{"compound": "NiRh4Ir5", "space_group": "P4/mmm", "method": "r²SCAN", "Bader volume averaged over Ni sites [Å3]": 9.5, "Bader volume averaged over Rh sites [Å3]": 12.9, "Bader volume averaged over Ir sites [Å3]": 15.0}
{"compound": "LaNiRhGaAs", "space_group": "P4/nmm", "method": "r²SCAN", "Bader volume averaged over La sites [Å3]": 20.7, "Bader volume averaged over Ni sites [Å3]": 13.2, "Bader volume averaged over Rh sites [Å3]": 21.2, "Bader volume averaged over Ga sites [Å3]": 15.0, "Bader volume averaged over As sites [Å3]": 19.5}
{"compound": "ZrAg3", "space_group": "Pmmn", "method": "r²SCAN", "Bader volume averaged over Zr sites [Å3]": 14.7, "Bader volume averaged over Ag sites [Å3]": 19.5}
{"compound": "CaPdF6", "space_group": "P-31c", "method": "r²SCAN", "Bader volume averaged over Ca sites [Å3]": 12.1, "Bader volume averaged over Pd sites [Å3]": 10.2, "Bader volume averaged over F sites [Å3]": 15.0}
{"compound": "Cs2RbNpBr6", "space_group": "P2_1/c", "method": "r2SCAN+U", "Bader volume averaged over Cs sites [Å3]": 42.1, "Bader volume averaged over Rb sites [Å3]": 29.2, "Bader volume averaged over Np sites [Å3]": 22.1, "Bader volume averaged over Br sites [Å3]": 46.5}
{"compound": "CrRh3S4", "space_group": "P-43m", "method": "r²SCAN", "Bader volume averaged over Cr sites [Å3]": 9.2, "Bader volume averaged over Rh sites [Å3]": 19.2, "Bader volume averaged over S sites [Å3]": 23.4}
{"compound": "barium metavanadate (BaV2O6)", "space_group": "C222", "method": "r²SCAN", "Bader volume averaged over Ba sites [Å3]": 23.7, "Bader volume averaged over V sites [Å3]": 7.7, "Bader volume averaged over O sites [Å3]": 17.1}
{"compound": "Sr4PdIr2O9", "space_group": "P1", "method": "r²SCAN", "Bader volume averaged over Sr sites [Å3]": 16.3, "Bader volume averaged over Pd sites [Å3]": 17.0, "Bader volume averaged over Ir sites [Å3]": 11.5, "Bader volume averaged over O sites [Å3]": 13.0}
{"compound": "ScZr3", "space_group": "Pmmn", "method": "r²SCAN", "Bader volume averaged over Sc sites [Å3]": 13.7, "Bader volume averaged over Zr sites [Å3]": 26.9}
{"compound": "RbTl2ScF6", "space_group": "P2_1/c", "method": "r²SCAN", "Bader volume averaged over Rb sites [Å3]": 25.6, "Bader volume averaged over Tl sites [Å3]": 31.0, "Bader volume averaged over Sc sites [Å3]": 8.1, "Bader volume averaged over F sites [Å3]": 16.3}
{"compound": "NbPSe", "space_group": "Immm", "method": "r²SCAN", "Bader volume averaged over Nb sites [Å3]": 12.8, "Bader volume averaged over P sites [Å3]": 18.2, "Bader volume averaged over Se sites [Å3]": 21.7}
{"compound": "Pd7GaAs2Te2", "space_group": "I4/mmm", "method": "r²SCAN", "Bader volume averaged over Pd sites [Å3]": 17.3, "Bader volume averaged over Ga sites [Å3]": 12.3, "Bader volume averaged over As sites [Å3]": 19.6, "Bader volume averaged over Te sites [Å3]": 26.6}
{"compound": "KAg2PuCl6", "space_group": "R-3", "method": "r2SCAN+U", "Bader volume averaged over K sites [Å3]": 21.2, "Bader volume averaged over Ag sites [Å3]": 20.4, "Bader volume averaged over Pu sites [Å3]": 20.6, "Bader volume averaged over Cl sites [Å3]": 32.8}
{"compound": "rock-salt gallium(II) telluride", "space_group": "Fm-3m", "method": "r²SCAN", "Bader volume averaged over Ga sites [Å3]": 17.7, "Bader volume averaged over Te sites [Å3]": 32.6}
{"compound": "ThWB4", "space_group": "Cmmm", "method": "r²SCAN", "Bader volume averaged over Th sites [Å3]": 18.3, "Bader volume averaged over W sites [Å3]": 14.0, "Bader volume averaged over B sites [Å3]": 9.0}
{"compound": "Mg10Ag3Ga3", "space_group": "P-62m", "method": "r²SCAN", "Bader volume averaged over Mg sites [Å3]": 7.8, "Bader volume averaged over Ag sites [Å3]": 40.2, "Bader volume averaged over Ga sites [Å3]": 39.5}